bare ruthenium (0001) substrate, band of the twist of CH2 bonded to O and Ru (mixed with the rock of CH2 bonded to O and Ru; one mode per cell) at the reacting site after the step OMe* → H2C=O* + H* (earlier: OMe is adsorbed alone), computational cell 1.0 nm² in area by rev-vdW-DF2 (remark: such values missed their lab check in r2SCAN+rVV10; the product may have lower forms) → ω_harm 1132 1/cm
bare gold (111) substrate, band of the antisymmetric C-H stretch of CH3 bonded to N (4 modes per cell) at the reacting site after the step SiMe3(NMe2) → SiMe3* + NMe2*, computational cell 1.2 nm² in area by rev-vdW-DF2 (remark: such values missed their lab check in r2SCAN+rVV10; the real surface's full reconstruction is left out; the product may have lower forms) → harmonic band position averaged over modes with intensities as weights 2930 1/cm
a-InGaZnO₄ surface at a coverage of 6.9 OH/nm², band of the bend of OH bonded to Ga (2 modes per cell) at the reacting site before the step O-H* + O-SiH2(NHtBu)* → (O)2SiH2* + tBuNH2 (earlier: SiH2(NHtBu)2 binds at O-H and loses NHtBu as tBuNH2), computational cell 1.2 nm² in area by r2SCAN+rVV10 (remark: such values missed their lab check in r2SCAN+rVV10; one small patch, and a learned potential made the glass) → harmonic band position averaged over modes with intensities as weights 825 1/cm
α-quartz SiO₂(0001) (9.7 geminal silanols nm⁻²), band of the bend of OH bonded to Si (the higher in wavenumber of 2 such; 3 modes per cell) at the reacting site after the step O-H* + HfCl4 → O-HfCl3* + HCl, computational cell 1.4 nm² in area by DFT (PBEsol) (remark: such values missed their lab check in r2SCAN+rVV10; the product may have lower forms) → harmonic band position averaged over modes with intensities as weights 1076 1/cm
CaF2 (space group Fm-3m), interstitial F next to interstitial H, charge 0, C3v symmetry, local vibrational mode: the 3rd highest of 4 by HSE06 at r2SCAN's lattice → harmonic vibrational wavenumber 523 1/cm
hydroxylated α-Al2O3(0001), with 15.3 bridging OH per nm², band of the symmetric Ru-C stretch of C bonded to O and Ru (mixed with the skeletal bend at C bonded to O and Ru; one mode per cell) at the reacting site after the step Ru(chd)(CO)3 → Ru(chd)(CO)2* + CO (chd = 1,3-cyclohexadiene), 1.4 nm² cell by r2SCAN+rVV10 (remark: such values missed their lab check in r2SCAN+rVV10; the product may have lower forms) → ω_harm 490 1/cm, ν̃_harm with H replaced by ²H 481 1/cm
AlN, nitrogen interstitial neighboring a nitrogen interstitial, charge -1, C1 symmetry, local vibrational mode: the 3rd highest of 3 found about its light atoms by HSE06 at r2SCAN's lattice (remark: the defect has a further local mode, which wasn't calculated) → harmonic vibrational wavenumber 994 1/cm
beta-Ga2O3 (space group C2/m), Li on Ga's site next to interstitial H, charge 0, at a 4-fold site of Ga, C1 symmetry, local vibrational mode: the highest of 2, mainly a stretch of O-H by HSE06 at r2SCAN's lattice → harmonic vibrational wavenumber 3744 1/cm
CuAu-I ordered InGaAs₂ (space group P-4m2), substitutional tin impurity at the indium site neighboring a substitutional carbon impurity at the arsenic site, In and Ga in alternate (001) planes (the real alloy is mostly random), charge 0, Cs symmetry, local vibrational mode: the 3rd highest of 3, mainly a stretch of In-C by RPBE at r2SCAN's lattice → vibrational wavenumber in the harmonic approximation using a cell with 64 sites and a single k point 486 1/cm
GaP, substitutional zinc impurity at the gallium site neighboring a substitutional nitrogen impurity at the phosphorus site, charge -1, C3v symmetry, local vibrational mode: the highest of 2, 2-fold degenerate by PBEsol at r2SCAN's lattice → vibrational wavenumber in the harmonic approximation using a cell with 64 sites and a single k point 508 1/cm
(10-10) face of beta-Si₃N₄ carrying 4.5 NH₂ sites and 4.5 NH sites per nm², band of the scissor of NH2 bonded to Si (one mode per cell) at the reacting site after the step N-H* + SiMe3(NMe2) → N-SiMe3* + HNMe2, computational cell 1.3 nm² in area by r2SCAN+rVV10 (remark: such values missed their lab check in r2SCAN+rVV10; the product may have lower forms) → ω_harm 1596 1/cm, ν̃_harm with H replaced by ²H 1184 1/cm
Ge, substitutional antimony neighboring substitutional aluminum, at the measured lattice, charge 0, C3v symmetry, local vibrational mode: the highest of 2, 2-fold degenerate by DFT (PBEsol) → vibrational wavenumber in the harmonic approximation using a cell with 64 sites and a single k point 390 1/cm
H-terminated Si(110) (apart from the reaction site), loss peak (mostly the Si-H stretch of SiH bonded to Ge and two Si) in the infrared difference spectrum (after less before, reacting groups only, field normal to the surface, 20 cm-1 line width) of the step Si2H6(g) → Si2H5* + H* (at two bonded surface atoms (bare Si and bare Ge)), computational cell 1.3 nm² in area by r2SCAN+rVV10 (remark: the product may have lower forms) → ω_harm 2129 1/cm
HfSiO4 (space group I41/amd), B on Si's site next to P on Si's site, charge 0, Cs symmetry, local vibrational mode: the highest of 6 by RPBE at r2SCAN's lattice (remark: its lab check passed, but had no case like this; may lie within the host's longitudinal optical band) → harmonic vibrational wavenumber 1126 1/cm
p(2×2)-O on Ir(111) at a quarter monolayer in fcc hollows, band of the bend of CH bonded to two C, Ir and Pt (mixed with the bend of CH bonded to two C and Pt; C-C stretch of CH bonded to two C and Pt; the 2nd highest in wavenumber of 4 such; one mode per cell) at the reacting site after the step Pt(MeCp)Me3 → C9H15Pt* + H* (Pt(MeCp)Me3 dissociates at a C-H bond of the ring's methyl), computational cell 1.0 nm² in area by r2SCAN+rVV10 (remark: such values missed their lab check in r2SCAN+rVV10; the product may have lower forms) → ω_harm 1013 1/cm
GaN, substitutional boron impurity at the gallium site neighboring a substitutional aluminum impurity at the gallium site, charge +1, Cs symmetry, local vibrational mode: the highest of 10 found about its light atoms by DFT (r2SCAN) (remark: further local modes may be missing) → harmonic vibrational wavenumber 922 1/cm, mode wavenumber in the harmonic approximation (defect B as B-10 rather than B-11) 953 1/cm